Crystal & Symmetry & Case & Functional & Remark & Result \\
\hline
amorphous HfO$_2$ capacitor with Ti$_3$AlC(001) electrodes & - & Hf atom (bonded to 6 O at 2.03 to 2.29 Å and 1 Al at 3.33 Å; 4.0 Å from the defect's centre; 2.8 Å into the amorphous HfO2 from the electrode's outer plane) at C on O's site (0.4 Å outside the electrode's outer plane) in a stack & r²SCAN ΔSCF & atoms' shifts narrowly missed their lab check; one small model of the interface; includes a wider rearrangement of the stack; atoms move off their sites; the stack's own moments are left out; without the defect, a final state screened by an electron from the metal, up to 1 eV under the poorly screened one; a final state screened by an electron from the metal, up to 1 eV under the poorly screened one; the frozen core made Hf's shifts 21% too large in test molecules & core-level Hf 4f binding-energy shift (relative to the same atom without the defect) -0.54 eV \\
amorphous mixed oxide of indium, gallium and zinc in the atomic proportions 1:1:2 & - & O atom (bonded to 1 In and 2 Zn; to 1 In and 3 Zn without the defect; 1.52 Å from the defect) at interstitial H (charge +1; as a hydroxyl; nearest metals Zn at 2.4 Å, Zn at 2.4 Å, Zn at 2.5 Å, In at 2.7 Å and Zn at 2.8 Å) & HSE06 on r²SCAN geometries & such values missed their lab check; a learned potential made the glass; includes a lasting rearrangement of the glass & quadrupole coupling C_Q of ¹⁷O 2.94 MHz \\
the reaction HMe-amd* → Me-amd* + H* on Co/Si-terminated CoSi2(110) & - & HMe-amd: N,N'-dimethylacetamidine, Me-amd: N,N'-dimethylacetamidinate & r²SCAN+rVV10//rev-vdW-DF2 & not checked against measurements & reaction energy (each species adsorbed separately) -0.35 eV \\
bare anatase TiO$_2$(101) & - & reaction ZrCl4 → ZrCl3* + Cl* (dissociative adsorption), calculated in a cell of 1.16 square nanometers & RPBE//r²SCAN+rVV10 & r2SCAN+rVV10 missed its lab check on barriers; a higher saddle may lie on the way & activation barrier (from the adsorbed state) 0.36 eV; transition-state energy (relative to the separated reactants) 0.14 eV; reverse barrier 0.16 eV \\
α-cristobalite SiO2(101) with 4.9 single silanols per nm² & - & band of the Si-O stretch of OH bonded to Mg and Si (3 modes per cell) at the reacting site after the step Mg-O-H* + HfCl4 → Mg-O-HfCl3* + HCl (earlier: MgCp2 binds at O-H and loses Cp as CpH, then H2O replaces the grafted group's Cp with OH, releasing CpH), 1.6 nm² cell & DFT (PBEsol) & the product may have lower forms & mean length of the stretching bonds 1.653 Å \\
cassiterite (tin(IV) oxide) & - & Cr dopant on a Sn site, charge -1, spin 3/2, about D2h symmetry, nucleus: O with 3 Sn at 2.06 to 2.07 Å, 4.27 Å from the atom with the most spin, mean of 8 alike & r²SCAN on HSE06 geometries & - & quadrupole coupling eQVzz/h of ¹⁷O 6.35 MHz; net spin on the atom (in its Voronoi cell) 0.001 electrons \\
α-AlF$_3$(01$\bar{1}$2) decorated with a single added AlF$_3$ unit & - & reaction Al(OH)* + F* + H2O(g) → Al(OH)2* + HF(g) at the added Al atom (originally bonded to 5 F), simulation cell with a 1.92 nm² cross-section parallel to the surface & RPBE//r²SCAN+rVV10 & not checked against measurements & reaction energy of the ligand's uptake 0.19 eV \\
sinoite (disilicon dinitride oxide) & - & Cu dopant on a Si site, net spin moment: 2 μB for charge -1, 1 μB for charge -2 & r2SCAN meta-GGA & this method missed its lab check & transition level above valence band (-1/-2) 2.41 eV; transition level below conduction band (-1/-2) 3.21 eV \\
dissociation of H from adsorbed AlH$_3$(N(CH$_3$)$_3$), leaving AlH$_2$(N(CH$_3$)$_3$)* with H* also adsorbed, on the Al-terminated (100) facet of NiAl & - & - & harmonic transition-state theory on optB88-vdW//rev-vdW-DF2 & the same calculation in rev-vdW-DF2 missed its lab check on barriers & log10 of the forward rate constant in s⁻¹ (200 °C) 8.3; log10 of the forward rate constant in s⁻¹ (300 °C) 9.2; log10 of the forward rate constant in s⁻¹ (400 °C) 9.8; log10 of the backward rate constant in s⁻¹ (300 °C, per site at unit coverages) 8.9; log10 of the reaction probability per collision from the gas (300 °C) 0.0 \\
polar Pca2₁ phase of Hf$_{0.5}$Zr$_{0.5}$O$_2$ with 12.5 cat.% Tm and compensating vacancies on 3.12% of O sites & - & zero stress, one Hf$_{14}$Zr$_{14}$Tm$_4$O$_{62}$ SQS supercell, best unconstrained minimum-energy path found for switching 32 f.u. & HSE06 on r²SCAN+rVV10 geometries & not checked against measurements & switching barrier 36.1 meV per formula unit \\
gallium mononitride & - & Ca–Sn complex (Ca$_{\mathrm{Ga}}$–Sn$_{\mathrm{Ga}}$), defect charge +1, electron spin 1/2, point symmetry ~C1 & HSE06 hybrid DFT & - & net spin on all the Ca atoms 0.04 electrons; net spin on all the Ga atoms -0.02 electrons; net spin on all the N atoms 0.98 electrons; net spin on all the Sn atoms 0.00 electrons \\
amorphous In-Zn-O with In:Zn = 2:1 & - & O atom (bonded to 4 In and 1 Zn; 3.18 Å from the defect) at an O vacancy with one H 2.8 Å away (charge -1; as H on metal; the missing O was bonded to 3 In; the metals nearest to the vacant site are In at 1.4 Å, Zn at 2.0 Å, Zn at 2.4 Å, In at 2.5 Å and Zn at 3.2 Å) & r2SCAN meta-GGA & such values missed their lab check; a learned potential made the glass; the structure isn't a minimum in HSE06; it may ionize in a larger cell; metals trap two of the electrons, and in HSE06 such forms are almost never as stable as charge +1 & quadrupole coupling C_Q of ¹⁷O -1.62 MHz; field-gradient asymmetry η 0.49 \\
Sr atom inserted into amorphous AlN & - & E$_F$ at midgap & r²SCAN+rVV10 on r²SCAN geometries & not checked against measurements; a learned potential made the glass & most stable charge state 2 e \\
otherwise H-covered 3C-SiC(001)-2×1 & - & reaction H(g) + CH3* → CH2* + H2(g) (abstraction by a radical) at a surface Si atom, a neighbouring Si bears H, 1.52 nm² cell & HSE06-D3(BJ)//r²SCAN+rVV10 & r2SCAN+rVV10 missed its lab check on barriers; a lower path may exist & transition-state energy (relative to the separated reactants) 0.29 eV; reverse barrier (from the adsorbed products) 0.54 eV \\
monoclinic hafnium(IV) oxide & P2$_1$/c & W dopant on a Hf site & r2SCAN meta-GGA & the spin is unsure & unpaired electrons (charge -3) 1; unpaired electrons (charge -4) 0.0 \\
borophosphosilicate glass with three B and two P to 14 Si (modelled as Si28B6P4O75) & - & reaction Si-O + CH3OH → Si-OCH3 + H-O of one molecule with one Si-O bond, at one 1.66 Å bond picked for a low transition state, with the attacked Si bonded to 4 O, and the leaving O to 1 P and 1 Si at an angle of 123° to the bond & PBE0-D3(BJ) on r²SCAN+rVV10 geometries & the glass is a bond-switching model & computed gap of the cell at Γ (before the molecule comes) 7.81 eV; computed gap of the cell at Γ (with the molecule beside it, before it reacts) 6.58 eV; computed gap of the cell at Γ (in the product) 7.65 eV \\
am-Ga$_2$O$_3$ & - & Ga atom (neighbours O at 1.81, 1.85, 1.86 and 1.86 Å; nearest metal Ga at 2.76 Å; 4.61 Å from the defect) at an O vacancy holding one H (charge 0; as H on metal; the missing O was bonded to 3 Ga; nearest metals Ga at 1.7 Å, Ga at 2.5 Å, Ga at 2.7 Å, Ga at 3.2 Å and Ga at 3.7 Å) & LAK on r²SCAN geometries & a learned potential made the glass; this form is never the stable one in HSE06 & net s spin on the atom (in its PAW sphere) 0.002 electrons; net p spin on the atom (in its PAW sphere) 0.002 electrons; net d spin on the atom (in its PAW sphere) 0.001 electrons \\
hafnon (hafnium(IV) silicate) & - & Ti–vacancy complex (Ti$_{\mathrm{Hf}}$–V$_{\mathrm{O}}$), charge -2, spin 1, about Cs symmetry, nucleus: O with 1 Si at 1.58 Å and 1 Hf at 1.99 Å, 2.89 Å from the atom with the most spin & HSE06 hybrid DFT & - & isotropic ¹⁷O hyperfine coupling a -4.12 MHz; axial ¹⁷O hyperfine coupling b (A∥ = a + 2b) -0.86 MHz; quadrupole coupling eQVzz/h of ¹⁷O -3.69 MHz; field-gradient asymmetry η 0.33; net spin on the atom (in its Voronoi cell) 0.013 electrons; net s spin on the atom (in its PAW sphere) 0.001 electrons \\
α-aluminum(III) oxide & R$\bar{3}$c & N–Si complex (N$_{\mathrm{O}}$–Si$_{\mathrm{Al}}$), charge -1, spin 1/2, about C1 symmetry, nucleus: O with 1 Si at 1.76 Å and 3 Al at 1.88 to 2.07 Å, 1.76 Å from the atom with the most spin, mean of 2 alike & DD-PBE0 on HSE06 geometries & this charge is never the stable one & isotropic ¹⁷O hyperfine coupling a -100 MHz; axial ¹⁷O hyperfine coupling b (A∥ = a + 2b) -8.01 MHz; net spin on the atom (in its Voronoi cell) 0.057 electrons \\
magnesium monoxide & - & N–vacancy complex (N$_{\mathrm{O}}$–V$_{\mathrm{O}}$), q = 0, S = 1/2, approximately C_2v symmetry & r²SCAN on HSE06 geometries & - & net spin on all the Mg atoms 0.72 electrons; net spin on all the N atoms 0.06 electrons; net spin on all the O atoms 0.21 electrons \\
lone Al ad-atom on Pd(100) & - & - & transition-state theory on RPBE with PBEsol's prefactor & the same calculation in r2SCAN+rVV10 missed its lab check on barriers; the slab's magnetism may be an artefact & rate per path of hopping in the easiest direction (25 °C) 3.4e-07 s⁻¹; rate per path of hopping in the easiest direction (100 °C) 0.0027 s⁻¹; rate per path of hopping in the easiest direction (250 °C) 74 s⁻¹; rate per path of hopping in the easiest direction (400 °C) 21000 s⁻¹ \\
the aqueous cleavage of the Si-N bond of Si(OH)3-NHSiH3 (a cluster model of silicon nitride) by OH⁻ & - & 1 further explicit water, etchant at 1 mol/L, associative path & ωB97M-V/SMD//B3LYP-D4 & this method missed its lab check; with so few waters the barrier may be far off; ωB97M-V's Si-N barriers are far below those from measured etch rates & Gibbs energy barrier at 25 °C (largest rise from the reactants or any minimum reached first) 51.4 kJ/mol; log10 of the Eyring rate per bond in s⁻¹ (25 °C, 1 mol/L of etchant) 3.8; log10 of the second-order Eyring rate constant per bond in L mol⁻¹ s⁻¹ (25 °C, dilute limit) 8.1 \\
silicon carbodiimide nitride & Aea2 & Na dopant on a Si site & r²SCAN with HSE06 band edges & an unsure finite-size correction & zero phonon line (electron capture at charge -2) 3.05 eV; relaxation energy (electron capture at charge -2) 0.92 eV; mean phonon energy (electron capture at charge -2) 102 meV; lower bound on the Huang Rhys factor (electron capture at charge -2) 9.0; classical barrier to nonradiative capture (electron capture at charge -2) 1.25 eV; emission width at 300 K (electron capture at charge -2) 0.73 eV \\
gallium monophosphide & F$\bar{4}$3m & recoiling Ga atom, E$_{PKA}$ = 9.95 eV, single run, coordination 4 P, 144-atom box, 0 K, recoil angle ≈3° to [$\bar{1}$$\bar{1}$$\bar{1}$] and 68° to a PKA-to-neighbor bond vector, impact parameter b = 2.1 Å for P 4.0 Å ahead & r²SCAN molecular dynamics & - & time of the highest potential energy 165.7 fs; distance of the struck atom from its site (at the highest potential energy) 3.80 Å; closest Ga-Ga approach in the cell 2.43 Å; closest Ga-P approach in the cell 2.14 Å; closest P-P approach in the cell 3.22 Å \\